Calculated properties

| Compound | Method | Remark | Result |
|---|---|---|---|
| Langmuir–Hinshelwood reaction between Al(N(CH<sub>3</sub>)<sub>2</sub>)3* and TiF<sub>4</sub>* giving Al(N(CH<sub>3</sub>)<sub>2</sub>)3F* and TiF<sub>3</sub>* on an Al-terminated γ-TiAl(110) slab | rev-vdW-DF2 | - | r(Ti···F) of the scissile bond in the transition structure 3.00 Å; transition-state Al–F distance for the bond being formed 2.08 Å; magnitude of the imaginary frequency at the transition state in the rigid-slab approximation 95 cm^-1; net charge on the adsorbate at the saddle point (Bader partitioning) -2.83 e; change in forward activation energy on including zero-point energy -0.02 eV |
| TiF* → Ti* + F* on the Si-terminated C49-TiSi<sub>2</sub>(021) surface (a < c < b) | rev-vdW-DF2 | - | r(Ti···F) of the scissile bond in the transition structure 2.92 Å; magnitude of the imaginary frequency at the transition state in the rigid-slab approximation 81 cm^-1; net charge on the adsorbate at the saddle point (Bader partitioning) 0.10 e; change in forward activation energy on including zero-point energy -0.01 eV |
| *TiNF<sub>3</sub> + *H → *TiNF<sub>2</sub> + *HF on the mixed N/Ti-terminated TiN(100) surface | rev-vdW-DF2 | freeing the products takes more than this barrier; a reactant or product has no intact minimum | r(Ti···F) of the scissile bond in the transition structure 3.58 Å; transition-state F–H distance for the bond being formed 0.99 Å; magnitude of the imaginary frequency at the transition state in the rigid-slab approximation 68 cm^-1; net charge on the adsorbate at the saddle point (Bader partitioning) -0.88 e; change in forward activation energy on including zero-point energy 0.08 eV |
| the reaction TiF4* + H* → TiF3* + HF* on Al-terminated Al3Ti(110) | rev-vdW-DF2 | the saddle is only one stage's, and another may be higher; DFT didn't follow the whole path | r(Ti···F) of the scissile bond in the transition structure 3.73 Å; transition-state F–H distance for the bond being formed 0.95 Å; magnitude of the imaginary frequency at the transition state in the rigid-slab approximation 38 cm^-1; net charge on the adsorbate at the saddle point (Bader partitioning) -1.44 e; change in forward activation energy on including zero-point energy 0.03 eV |